DFT results

amorphous InGaZnO$_{4}$ with a low mass density of 5.53 g cm⁻³, O atom (bonded to 1 In and 2 Ga; 2.74 Å from the defect) at interstitial H (charge -1; as a hydroxyl; nearest metals Ga at 2.3 Å, Ga at 2.4 Å, Ga at 3.0 Å, Ga at 3.0 Å and Ga at 3.1 Å) by HSE06 on r2SCAN geometries (remark: such values missed their lab check; a learned potential made the glass; metals trap two of the electrons, and in HSE06 such forms are almost never as stable as charge +1; includes a lasting rearrangement of the glass) → quadrupole coupling C_Q of ¹⁷O 5.45 MHz